First-principles data

| Crystal | System | Functional | Remark | Result |
|---|---|---|---|---|
| non-crystalline In–Ga–Zn oxide with [In]:[Ga]:[Zn] = 3:1:1 | In atom (bonded to 5 O; 3.74 Å from the defect) at interstitial H (charge +1; as a hydroxyl; nearest metals In at 2.5 Å, Ga at 2.6 Å, Zn at 2.6 Å, In at 2.6 Å and In at 2.7 Å) | DFT (r2SCAN) | such values missed their lab check, which had only other elements; a learned potential made the glass | quadrupole coupling C_Q of ¹¹⁵In 334 MHz; field-gradient asymmetry η 0.41 |
| β-gallia | Os at the Ga position, charge +2, spin 3/2, on the Ga site with 6 O at a mean 2.00 Å, about Cs symmetry, nucleus: Ga with 6 O at 1.90 to 2.19 Å, 3.17 Å from the atom with the most spin, mean of 2 alike | r2SCAN on HSE06 geometries | - | quadrupole coupling eQVzz/h of ⁶⁹Ga 13.0 MHz; net spin on the atom (in its Voronoi cell) 0.008 electrons |
| V_Ge close to the interface between pseudomorphic Ge and Si(001) | 8.0 Å on the Ge side of interface 1, site bonded to 4 Ge atoms | DFT (r2SCAN) | one site in one model; shallow levels aren't counted | stable charge with the Fermi level at the VBM of Ge -1 e; stable charge with the Fermi level at the CBM of Ge -2 e |
| non-crystalline In–Ga–Zn oxide with [In]:[Ga]:[Zn] = 2:3:1 | Ga atom (bonded to 5 O; to 4 O without the defect; 3.71 Å from the defect) at an O vacancy (charge +2; the missing O was bonded to 2 In, 1 Ga and 1 Zn; nearest metals In at 2.3 Å, Zn at 2.3 Å, In at 2.9 Å, Ga at 2.9 Å and Ga at 3.4 Å) | DFT (r2SCAN) | not checked against measurements; a learned potential made the glass; without the cell's charged background, about 0.2 eV higher per unit of positive charge; with the core hole its sign may differ | initial-state Ga 1s binding-energy shift (relative to its element's mean in the defect-free film) -0.10 eV; initial-state Ga 1s binding-energy shift (relative to the same atom without the defect) -0.12 eV |